DFT results

EAM (force field) gives orthorhombic FeNi4Pd2Pt (Pmmm) a lowest optical phonon frequency at Γ (imaginary shown as negative) of 97.99 cm-1.

r²SCAN+D3(BJ) gives monoclinic C4H4N8 (P21/c) a lowest optical phonon frequency at Γ (imaginary shown as negative) of 38.11 cm-1.